Simulation summary

When TaNi2Te2 (Pnma) is calculated with PBEsol+DMFT, the largest lasting moment of a d shell in the paramagnet is 0.070 μB, the largest instantaneous moment of a d shell is 1.014 μB and the mass enhancement of the quasiparticles is 1.184. We ran PBEsol+DMFT on a neutral Mo-on-V antisite (next to 4 Mo and 4 V) in V5Mo4 (I4/mmm) (27-atom cell) and found that its largest lasting moment of a d shell in the paramagnet is 0.198 μB and its largest instantaneous moment of a d shell is 1.862 μB. When V$_3$MoSe$_8$ (Pm, no. 6) is calculated with PBEsol+DMFT, the largest lasting moment of a d shell in the paramagnet is 0.596 μB and the largest instantaneous moment of a d shell is 1.882 μB. We ran PBEsol+DMFT on VTiN (P3m1, no. 156) and found that its largest lasting moment of a d shell in the paramagnet is 0.187 μB, its largest instantaneous moment of a d shell is 1.849 μB and its mass enhancement of the quasiparticles is 1.305.